Simulation summary

At the r²SCAN level, IrVSi in P-6m2, #187 shows a mean interband ε2 from 800 to 2500 nm of 27.

According to r²SCAN, Ga<sub>3</sub>Ni<sub>2</sub>Sc<sub>2</sub> in C2/m, #12 has a mean interband ε2 from 800 to 2500 nm of 36.

According to r²SCAN, IrGe<sub>2</sub> in C2/m, #12 has a mean interband ε2 from 800 to 2500 nm of 15.

At the r²SCAN level, Al<sub>2</sub>Ru<sub>2</sub>LaB in P4/mmm, #123 shows a mean interband ε2 from 800 to 2500 nm of 28.

According to r²SCAN, Chevrel-phase Mo<sub>6</sub>SrS<sub>8</sub> has a mean interband ε2 from 800 to 2500 nm of 5.0.

At the r²SCAN level, YSc3Ir2 in Pmc21 shows a mean interband ε2 from 800 to 2500 nm of 30.

According to r²SCAN, Ti4Zn2In5 in P2/m has a mean interband ε2 from 800 to 2500 nm of 37.

According to r²SCAN, AuPtPd<sub>2</sub> in R-3m, #166 has a mean interband ε2 from 800 to 2500 nm of 49.

According to r²SCAN, GaIr<sub>4</sub>MgSc<sub>2</sub> in P4/mmm, #123 has a mean interband ε2 from 800 to 2500 nm of 19.

According to r²SCAN, PdAuO2 in P63/mmc has a mean interband ε2 from 800 to 2500 nm of 18.

According to r²SCAN, Mg<sub>3</sub>Pr in Fm-3m, #225 has a mean interband ε2 from 800 to 2500 nm of 20.

At the r2SCAN+rVV10 level, Sn<sub>2</sub>AsSe in I4<sub>1</sub>/amd, #141 shows a mean interband ε2 from 800 to 2500 nm of 18.

At the r²SCAN level, Nb<sub>3</sub>Sc<sub>2</sub>Ge<sub>3</sub> in Amm2, #38 shows a mean interband ε2 from 800 to 2500 nm of 33.

According to r²SCAN, Pt<sub>4</sub>PdS<sub>8</sub> in R-3m, #166 has a mean interband ε2 from 800 to 2500 nm of 18.

At the r²SCAN level, ZrGeTe in P4/nmm shows a mean interband ε2 from 800 to 2500 nm of 10.

According to r²SCAN, AlGaRh<sub>2</sub>Fe<sub>2</sub>Zr<sub>2</sub> in P-4m2, #115 has a mean interband ε2 from 800 to 2500 nm of 33.

At the r²SCAN level, B2 PtHf in Pm-3m, #221 shows a mean interband ε2 from 800 to 2500 nm of 28.

According to r2SCAN+rVV10, Bi<sub>2</sub>SnMg<sub>6</sub> in Immm, #71 has a mean interband ε2 from 800 to 2500 nm of 5.9.

At the r²SCAN level, BaSrAl2Ge2 in P-3m1 shows a mean interband ε2 from 800 to 2500 nm of 8.1.

At the r²SCAN level, Sc5SnSe4 in I4/m shows a mean interband ε2 from 800 to 2500 nm of 6.4.

At the r²SCAN level, Zn<sub>2</sub>La in Imma, #74 shows a mean interband ε2 from 800 to 2500 nm of 38.

At the r²SCAN level, marcasite-type nickel diarsenide shows a mean interband ε2 from 800 to 2500 nm of 23.

According to r2SCAN+rVV10, Y4SiTe2Se in P2/m has a mean interband ε2 from 800 to 2500 nm of 6.9.

At the r²SCAN level, Pd<sub>5</sub>SbP in P4/mmm, #123 shows a mean interband ε2 from 800 to 2500 nm of 25.